Formula; System; Functional; Remark; Shift in bulk-based ionization potential from the bare-slab value (averaged over both surfaces) [eV]
slab model of the tetragonal ZrO2 (110) surface (P42/nmc, free-standing, 2 cation layers); Miller indices referred to a 3.6 × 3.6 × 5.2 Å cell, 2 H2O adsorbed per 26 Å² surface cell on each side; HSE06 on r2SCAN+rVV10 geometries; "not checked against measurements; the bare film was held to its symmetry; sensitive to the arrangement of H"; -1.49
unsupported (110) nanosheet comprising 8 cationic layers of m-HfO2 (P21/c); O → NH substitution, 1 per 38 Å² on each side; one-shot HSE06 on r2SCAN+rVV10 orbitals and geometries; "not checked against measurements; sensitive to the arrangement of H"; -0.29
isolated slab with 6 metal-atom layers built from bulk ferroelectric Pca21 Hf0.5Zr0.5O2 in the (010) orientation; polarization along the c axis, alternating Hf/Zr layers, coverage of 2 HCl per 27 Å² on each surface; one-shot HSE06 on r2SCAN+rVV10 orbitals and geometries; "not checked against measurements; sensitive to the arrangement of H"; 1.00